compound  symmetry  case  theory  result
Eu₄SSe₂Te  Cmmm, No. 65  -  LDA+U  density of states within about 0.2 eV of the Fermi energy 0.039 states/eV per atom; near-EF spin polarization 99.18 %; largest on-site spin moment 6.737 Bohr magnetons
Ta₃HfW₂  P4/mmm, No. 123  -  DFT-PBEsol  density of states within about 0.2 eV of the Fermi energy 1.006 states/eV per atom; arithmetic mean of the Voigt and Reuss shear moduli 68.38 GPa; Hill-averaged Young's modulus 184.6 GPa; c11 327.4 GPa; c12 146.0 GPa; c13 152.3 GPa
MgZrGa₂  P4/mmm, No. 123  -  DFT-r2SCAN  density of states within about 0.2 eV of the Fermi energy 0.275 states/eV per atom; avg. Fermi velocity vF 7.837 10⁵ m/s; arithmetic mean of the Voigt and Reuss shear moduli 64.81 GPa; Hill-averaged Young's modulus 157.9 GPa; c11 171.3 GPa; c12 39.06 GPa
In2CuAu  Amm2  -  DFT-r2SCAN  density of states within about 0.2 eV of the Fermi energy 0.321 states/eV per atom
ordered Sn₀.₄Ge₀.₆  Imma, No. 74  -  DFT-HSE06  density of states within about 0.2 eV of the Fermi energy 0.026 states/eV per atom
Au₃AsTe₄  I-42m, No. 121  +0.75% (001) biaxial strain  r2SCAN+D4  density of states within about 0.2 eV of the Fermi energy 0.396 states/eV per atom; energy relative to the unstrained structure 0.402 meV per atom; average in-plane normal stress (+ tensile, − compressive) 0.269 GPa
ScZr₃  P4/mmm, No. 123  -  r2SCAN+SOC  density of states within about 0.2 eV of the Fermi energy 1.439 states/eV per atom; avg. Fermi velocity vF 2.519 10⁵ m/s
Sc₃Ru₂Ni  P4/mmm, No. 123  -  DFT-PBEsol  density of states within about 0.2 eV of the Fermi energy 0.391 states/eV per atom; arithmetic mean of the Voigt and Reuss shear moduli 62.05 GPa; Hill-averaged Young's modulus 162.5 GPa; c11 255.3 GPa; c12 88.99 GPa; c13 86.58 GPa